First-principles data

We ran ωB97X-D3(BJ) on the gas-phase reaction HfCpCl3 + Si(OCH3)(OSiH3)3 → Hf(CH3O)Cl3 + Si(OSiH3)3(cyclo[CHCHCHCHCH]) (second reactant: a molecular model of a methoxy group; surface modeled: silica) (remark: another of the model's groups binds in the highest saddle, which may lie too low) and found that its activation entropy at 298 K and 1 bar (from separated reactants, singlet path) is -265.4 J/(mol K) and its zero-point contribution to the activation enthalpy (from separated reactants, singlet path) is 5.1 kJ/mol.